DFT results

According to r2SCAN+rVV10, AlZnSbTe in R3m has a CBM effective mass of 0.17 mₑ.
At the r2SCAN+U level, CoCd2F6 in P4_2/mnm shows a CBM effective mass of 0.48 mₑ.